Calculated properties

bare Al(111), surface Al atom (bonded to 7 Al, and to Cl and W of the adsorbate; 0.3 Å above the adsorbate-free surface's top heavy atom) beside intact adsorbed WCl5, coverage 0.91 per nm²
functional: r2SCAN on r2SCAN+rVV10 geometries
remark: may be in another magnetic state
Al Bader charge (ground state): 0.78 e
Bader charge on core-ionised Al, counting the hole's positive charge: -0.43 e

Al2O3(1-102) (α phase, clean surface), surface Al atom (bonded to 5 O, and to S of the adsorbate; 0.2 Å below the adsorbate-free surface's top heavy atom) beside intact adsorbed EtSH, coverage 0.82 per nm²
functional: r2SCAN on r2SCAN+rVV10 geometries
remark: at best metastable, as a reacted form is lower
Al Bader charge (ground state): 2.49 e
Bader charge on core-ionised Al, counting the hole's positive charge: 2.82 e

pristine AlN(10-10), surface Al atom (bonded to 3 N, and to F of the adsorbate; level with the adsorbate-free surface's top heavy atom; one of 2 alike) beside reacted XeF2 (split into Xe (on Al) and 2 × F (on Al)), coverage 1.08 per nm²
functional: r2SCAN on r2SCAN+rVV10 geometries
remark: other products may be lower
Al Bader charge (ground state): 2.44 e

hexagonal GaN (P63mc), cleavage through a sheet of Al on Ga sites in the (10-10) plane, wurtzite structure, 1.51 Al per nm² or 1 per 4 primitive cells of the plane, neutral cell, cut between atomic planes 1.84 Å apart, with Ga and N outermost on both sides, with Al on the relaxed surface after cleaving
functional: DFT-r2SCAN
Bader charge on Al: 2.41 e
nearest Al–N separation: 1.835 Å
Al height above the topmost host atom: -0.84 Å

rhombohedral LaAlO3 (R-3c), vacancy of O next to interstitial H, charge +1, atom: Al with 5 O at 1.83 to 1.88 Å, 2.0 Å from the defect
functional: DFT-r2SCAN
remark: the H fills the vacancy
net Bader charge on Al in the ground state: 2.49 e
shift in the QTAIM atomic charge of Al from its value in the defect-free crystal: -0.03 e